GdScSi (#139) was studied in r²SCAN, where its colour CIELAB (L*) equals 75, its colour CIELAB (a*) equals 0.00, its colour CIELAB (b*) equals 5 and its colour CIELAB (C*) equals 5.

Within r²SCAN, Mg₂Ta₂Ir₃ (#166) is found to have a colour CIELAB (L*) of 74, a colour CIELAB (a*) of 1, a colour CIELAB (b*) of 5 and a colour CIELAB (C*) of 5.

Sr2Rh9B6 (P6/mmm) was studied in r²SCAN, where its colour CIELAB (L*) equals 76, its colour CIELAB (a*) equals 0.00, its colour CIELAB (b*) equals 10 and its colour CIELAB (C*) equals 10.

Zr₂ZnP (#11) was studied in r²SCAN, where its colour CIELAB (L*) equals 73, its colour CIELAB (a*) equals 1, its colour CIELAB (b*) equals 2 and its colour CIELAB (C*) equals 2.